DFT results

optB88-vdW gives the molybdenum aluminum carbide Mo$_4$AlC$_3$ in P6$_3$/mmc, #194 a density of states within about 0.4 eV of the Fermi level of 0.664 states/eV per atom.
r2SCAN meta-GGA predicts that W$_2$CO in Cc, #9 (pressure: 4 GPa) has a density of states within about 0.4 eV of the Fermi level of 0.350 states/eV per atom.